Computed values

r2SCAN predicts that cubic GeRu [Pm-3m, cubic] has a density of 10.58 g/cm³, an energy above competing phases of 57 meV/atom, a cohesive energy of 5.30 eV/atom and a states at Fermi level of 0.18 per eV per atom.
r2SCAN predicts that rhombohedral O13Pb3Ta4 [R3m, rhombohedral] has a bulk modulus of 125 GPa.
r2SCAN predicts that the (01-1) surface plane of triclinic O12TaWY5 [P-1, triclinic] (remark: may be polar) has a surface energy of 1.04 J/m2.
HSE06 predicts that wulfenite (MoO4Pb) [I4_1/a, tetragonal] has a theoretical least direct gap of 4.12 eV, a density of 6.70 g/cm³ and an energy above competing phases of -75 meV/atom. In the lab, it shows a density of 6.95 g/cm³ (X-ray density).
r2SCAN gives orthorhombic Bi3OSr6 [Fmm2, orthorhombic] a volume of 34.3 Å³/atom.
r2SCAN gives Li2ThPt3 [P6/mmm] an energy of formation of -0.85 eV/atom.
G0W0 from r2SCAN (with r2SCAN's spin-orbit coupling added) gives monoclinic SSiTe [P2_1/c, monoclinic] a theoretical least direct gap by G0W0 with spin-orbit coupling of 2.88 eV and a theoretical excess of the least direct gap over the band gap by G0W0 with spin-orbit coupling of 0.08 eV.
r2SCAN+rVV10 gives Nb3S4 [P-1] a net moment of 0.00 μB/atom.
r2SCAN gives the (10-11) surface plane of trigonal MoNbTi [P3m1, trigonal] a surface energy of 2.51 J/m2.
r2SCAN predicts that the (112) surface plane of orthorhombic PtSc2 [Pnma, orthorhombic] has a surface energy of 1.44 J/m2.
r2SCAN+U gives monoclinic O10P2TiW [P2_1, monoclinic] a volume of 13.5 Å³/atom.
r2SCAN predicts that the (010) surface plane of orthorhombic Al4Hg [Cmcm, orthorhombic] (a different cut) has a surface energy of 0.29 J/m2.
r2SCAN predicts that rhombohedral N2Pt2Zr3 [R-3m, rhombohedral] has a shear modulus of 67 GPa and a Young's modulus of 180 GPa.
r2SCAN+rVV10 predicts that triclinic C5CaMg2Mn2N10 [P-1, triclinic] has a volume of 11.6 Å³/atom.
r2SCAN predicts that triclinic AlAs2CsSe5 [P1, triclinic] has an energy of formation of -0.69 eV/atom.
r2SCAN+rVV10 predicts that cubic BiOSr3 [Pm-3m, cubic] has an energy of formation of -1.69 eV/atom.
r2SCAN predicts that hexagonal CsGdO2 [P6_3/mmc, hexagonal] has a shear modulus of 41 GPa and a Young's modulus of 105 GPa.
r2SCAN predicts that TlB3O5 [C2/c] has a shear modulus of 45 GPa and a Young's modulus of 111 GPa.
HSE06 predicts that tetragonal BeHg3Se4 [I-42m, tetragonal] has a complexity factor of the holes in HSE06 of 0.7, a hole mass in HSE06, in the lightest direction of 0.56 mₑ, a hole mass in HSE06, in the heaviest direction of 0.69 mₑ, a least vertical distance from the holes' band to the next, near its edge, in HSE06 of 0.08 eV, an assured complexity factor of the holes in HSE06 of 0.7 and an assured density-of-states mass of the holes in HSE06 of 0.46 mₑ.
r2SCAN predicts that tetragonal FeGa3Mn4 [P4/mmm, tetragonal] has an energy of formation of -0.17 eV/atom.
r2SCAN+rVV10 gives cubic CuRh2Te [Fm-3m, cubic] a volume of 14.9 Å³/atom.
r2SCAN predicts that the (112) surface plane of orthorhombic LaMgSn [Pnma, orthorhombic] has a work function of 3.46 eV.
r2SCAN predicts that tetragonal Al2AsIr5NaZn2 [P4/nmm, tetragonal] has an energy of formation of -0.59 eV/atom.
r2SCAN gives tetragonal Al2BaLa9N8 [P4/nmm, tetragonal] an energy of formation of -1.29 eV/atom.